Q: What does LAK on r²SCAN geometries give for an In atom (neighbours O at 2.06, 2.10, 2.14, 2.18 and 2.28 Å; nearest metal Ga at 3.06 Å; 3.8 Å from the defect) at an O vacancy holding one H (charge 0; as H on metal; the missing O was bonded to 4 In; nearest metals In at 2.0 Å, In at 2.3 Å, In at 2.4 Å, Ga at 3.4 Å and Ga at 3.6 Å) in amorphous In-Ga oxide (In:Ga = 1:2) (remark: not checked against measurements; a learned potential made the glass; it may ionize in a larger cell; the isotropic part lacks core polarization; this form is never the stable one in HSE06)?
A: The isotropic ¹¹⁵In hyperfine coupling is 322 MHz, the principal ¹¹⁵In hyperfine value (smallest in size) is 321 MHz, the principal ¹¹⁵In hyperfine value (middle in size) is 321 MHz and the principal ¹¹⁵In hyperfine value (largest in size) is 324 MHz.

Task: estimate the r²SCAN result for the metal with the most spin at an O vacancy holding one H (charge 0; with one electron trapped on metals) in amorphous In-Ga-Zn oxide (In:Ga:Zn = 1:1:2) (remark: not checked against measurements; a learned potential made the glass; this method's Ga and In couplings were 30 to 70% too small in two measured radicals; the isotropic part lacks core polarization; such forms are almost never the stable ones; most sites may ionize in a larger cell).
Answer: isotropic ¹¹⁵In hyperfine coupling (mean over 12 sites where that is In) 4103 MHz, isotropic ¹¹⁵In hyperfine coupling (lowest of 12 sites where that is In) 1971 MHz, isotropic ¹¹⁵In hyperfine coupling (highest of 12 sites where that is In) 5841 MHz and scatter (1σ) of the isotropic ¹¹⁵In hyperfine coupling (over 12 sites where that is In) 1411 MHz

Task: estimate the LAK on r²SCAN geometries result for an In atom (neighbours O at 2.15, 2.15, 2.16, 2.27 and 2.32 Å; nearest metal Ga at 3.07 Å; 2.19 Å from the defect) with the most spin in its sphere at an O vacancy with one H 2.0 Å away (charge 0; as H on metal; the missing O was bonded to 2 In and 2 Zn; the metals nearest to the vacant site are In at 2.1 Å, In at 2.2 Å, Zn at 2.2 Å, Zn at 2.4 Å and Zn at 3.4 Å) in amorphous indium gallium zinc oxide with an atomic ratio of In:Ga:Zn = 2:1:1 (remark: not checked against measurements; a learned potential made the glass; it may ionize in a larger cell; the isotropic part lacks core polarization; this form is never the stable one in HSE06).
Answer: isotropic ¹¹⁵In hyperfine coupling 2092 MHz, principal ¹¹⁵In hyperfine value (smallest in size) 2042 MHz, principal ¹¹⁵In hyperfine value (middle in size) 2043 MHz and principal ¹¹⁵In hyperfine value (largest in size) 2190 MHz

Q: What does r²SCAN give for an In atom (neighbours O at 2.05, 2.06, 2.11, 2.14 and 2.60 Å; nearest metal Ga at 3.09 Å; 2.29 Å from the defect) at an O vacancy with one H 2.9 Å away (charge 0; as H on metal; the missing O was bonded to 2 In, 1 Ga and 1 Zn; the metals nearest to the vacant site are Ga at 1.6 Å, In at 2.2 Å, In at 2.3 Å, Zn at 2.4 Å and Ga at 3.2 Å) in amorphous indium gallium zinc oxide with an atomic ratio of In:Ga:Zn = 3:1:1 (remark: not checked against measurements; a learned potential made the glass; the structure isn't a minimum in HSE06; it may ionize in a larger cell; this method's Ga and In couplings were 30 to 70% too small in two measured radicals; the isotropic part lacks core polarization; this form is never the stable one in HSE06)?
A: The isotropic ¹¹⁵In hyperfine coupling is 69.7 MHz, the principal ¹¹⁵In hyperfine value (smallest in size) is 64.6 MHz, the principal ¹¹⁵In hyperfine value (middle in size) is 65.4 MHz and the principal ¹¹⁵In hyperfine value (largest in size) is 79.2 MHz.

Task: estimate the HSE06 on r²SCAN geometries result for an In atom (neighbours O at 2.05, 2.09, 2.11, 2.15 and 2.24 Å; nearest metal Ga at 2.95 Å; 2.57 Å from the defect) at an O vacancy with one H 3.0 Å away (charge 0; as H on metal; the missing O was bonded to 2 In, 1 Ga and 1 Zn; the metals nearest to the vacant site are In at 1.9 Å, In at 2.0 Å, In at 2.6 Å, In at 2.9 Å and In at 3.4 Å) in amorphous indium gallium zinc oxide with an atomic ratio of In:Ga:Zn = 2:3:1 (remark: not checked against measurements; a learned potential made the glass; the structure isn't a minimum in HSE06; this method's Ga and In couplings were 30 to 70% too small in two measured radicals; the isotropic part lacks core polarization; this form is never the stable one in HSE06).
Answer: isotropic ¹¹⁵In hyperfine coupling 40.9 MHz, principal ¹¹⁵In hyperfine value (smallest in size) 37.5 MHz, principal ¹¹⁵In hyperfine value (middle in size) 39.7 MHz and principal ¹¹⁵In hyperfine value (largest in size) 45.3 MHz

Q: What does HSE06 on r²SCAN geometries give for an In atom (neighbours O at 2.08, 2.10, 2.10, 2.17 and 2.38 Å; nearest metal Ga at 3.05 Å; 4.98 Å from the defect) at an O vacancy holding one H (charge 0; as H on metal; the missing O was bonded to 1 In and 2 Ga; nearest metals Ga at 1.8 Å, Ga at 2.2 Å, In at 2.2 Å, Ga at 2.9 Å and Ga at 3.3 Å) in a-In-Ga-O (cation ratio In:Ga = 1:5) (remark: not checked against measurements; a learned potential made the glass; it may ionize in a larger cell; this method's Ga and In couplings were 30 to 70% too small in two measured radicals; the isotropic part lacks core polarization; this form is never the stable one in HSE06)?
A: The isotropic ¹¹⁵In hyperfine coupling is 171 MHz, the principal ¹¹⁵In hyperfine value (smallest in size) is 167 MHz, the principal ¹¹⁵In hyperfine value (middle in size) is 168 MHz and the principal ¹¹⁵In hyperfine value (largest in size) is 177 MHz.

Task: estimate the LAK on r²SCAN geometries result for an In atom (neighbours O at 2.09, 2.10, 2.11 and 2.18 Å; nearest metal In at 3.24 Å; 2.22 Å from the defect) with the most spin in its sphere at an O vacancy with one H 2.8 Å away (charge 0; as H on metal; the missing O was bonded to 1 Ga and 3 Zn; the metals nearest to the vacant site are Zn at 1.9 Å, In at 2.2 Å, Zn at 2.6 Å, Zn at 2.7 Å and Zn at 3.1 Å) in a-InGaZnO4 (cooling rate 3 K/ps) (remark: not checked against measurements; a learned potential made the glass; it may ionize in a larger cell; the isotropic part lacks core polarization; this form is never the stable one in HSE06).
Answer: isotropic ¹¹⁵In hyperfine coupling 1599 MHz, principal ¹¹⁵In hyperfine value (smallest in size) 1551 MHz, principal ¹¹⁵In hyperfine value (middle in size) 1553 MHz and principal ¹¹⁵In hyperfine value (largest in size) 1693 MHz